First-principles data

Task: estimate the r²SCAN result for an ordered alloy with Mo on 1 of 16 Ru sites in Ru (P63/mmc) (neutral Ru15Mo cell of symmetry P-6m2, in tension along [0001], other stresses relaxed).
Answer: length of the most stretched Ru–Ru bond at 0% tensile strain 2.641 Å, length of the most stretched Ru–Ru bond at 1% tensile strain 2.656 Å, length of the most stretched Ru–Ru bond at 2.5% tensile strain 2.680 Å, length of the most stretched Ru–Ru bond at 5% tensile strain 2.722 Å, length of the most stretched Ru–Ru bond at 7.5% tensile strain 2.765 Å and length of the most stretched Ru–Ru bond at 8.8% tensile strain 2.787 Å